DFT results

LAK ΔSCF on r2SCAN geometries run on orthorhombic Hf0.5Zr0.5O2 between TiN(111) electrodes with 5.6 more O per nm², Zr atom (bonded to 6 O at 1.99 to 2.35 Å; 2.9 Å into the orthorhombic Hf0.5Zr0.5O2 from the electrode's outer plane that the polarization points away from) in a stack (remark: atoms' shifts narrowly missed their lab check; one small model of the interface; the oxide has a head-to-head domain wall; a final state screened by an electron from the metal, up to 1 eV under the poorly screened one; the oxide's binding energies are probably too high) finished: offset of the solid's Fermi-referenced Zr 3d binding energy from the vacuum-referenced Zr 3d ionization energy of gaseous ZrF4 = -8.88 eV
LAK ΔSCF on r2SCAN geometries run on TiN(001)–amorphous ZrO2–TiN(001) junction, Zr atom (bonded to 5 O at 2.05 to 2.14 Å and 1 N at 2.13 Å; 2.1 Å into the amorphous ZrO2 from the electrode's outer plane) in a stack (remark: atoms' shifts narrowly missed their lab check; one small model of the interface; the stack has a lower, rebuilt form; a final state screened by an electron from the metal, up to 1 eV under the poorly screened one; the oxide's binding energies are probably too high) finished: offset of the solid's Fermi-referenced Zr 3d binding energy from the vacuum-referenced Zr 3d ionization energy of gaseous ZrF4 = -9.90 eV
PBEsol ΔSCF on r2SCAN geometries run on Pt(111)/amorphous ZrO2/Pt(111) stack, Zr atom (bonded to 6 O at 2.00 to 2.27 Å; 3.9 Å into the amorphous ZrO2 from the electrode's outer plane) in a stack (remark: atoms' shifts narrowly missed their lab check; one small model of the interface; the oxide's binding energies are probably too high) finished: offset of the solid's Fermi-referenced Zr 3d binding energy from the vacuum-referenced Zr 3d ionization energy of gaseous ZrF4 = -9.61 eV